At the DFT-r2SCAN level, an AlCu(10-11) slab (R-3m) (4.8 Å slab) (remark: doubtful: it includes the strain energy of another functional's geometry) shows an E<sub>surf</sub> of 1.11 J m-2.

According to DFT (LDA), a CMoTi(100) slab (I-4m2) (8.5 Å slab) has an average DOS within approximately ±0.2 eV of the Fermi level of 0.820 states/eV per atom.